Calculated properties

## Sr6STeSe4 (C2/m)
r2SCAN meta-GGA results
harmonic mean of the directional hole effective masses: 0.482 m₀

## Pb3SnSe4 (R-3m)
DFT (PBEsol) results
ΔH_f: -0.52 eV/atom

## FeB-type TiSi (Pnma)
PET-OMAD-S (machine-learned potential) results
ΔH_f: -0.86 eV/atom
experiment: formation enthalpy -39.2 kcal/mol, or -0.85 eV/atom (298 K)

## distrontium germanide (Sr2Ge) (Fm-3m)
GLLB-SC results
calculated energy band gap: 1.15 eV

## Ca4Cu3AuGa2 (Cm)
PET-OMat-S (machine-learned potential) results
ΔH_f: -0.40 eV/atom

## CsRb3Pb4Br12 (Pm)
r2SCAN meta-GGA results
conduction-band effective mass: 0.65 m₀

## Ir2ZnGa (P4/mmm)
SevenNet-0 (machine-learned potential) results
ΔH_f: -0.31 eV/atom

## Mn2GeS4 (I-42m), on the lattice of Mn2GeSe4
r2SCAN meta-GGA results
remark: doubtful: it relaxed to a cell whose proportions differ from the given one's by over 8%; without LO-TO splitting
highest phonon wavenumber at q = 0 (without LO–TO splitting): 346 cm-1